Ni$_3$As$_2$O$_8$ in P$\bar{1}$ by DFT-r2SCAN → softest optical mode frequency at q = 0 (negative if unstable) 110.5 cm-1
InGa2Al3P6 in P3m1 by DFT-r2SCAN → softest optical mode frequency at q = 0 (negative if unstable) 46.78 cm-1, directionally averaged lattice thermal conductivity κ$_L$ at 300 K 37.13 W m-1 K-1, κ$_L$ perpendicular to c at 300 K 45.35 W m-1 K-1, isotropic average of the lattice thermal conductivity tensor at 300 K in the absence of isotopic disorder 37.66 W m-1 K-1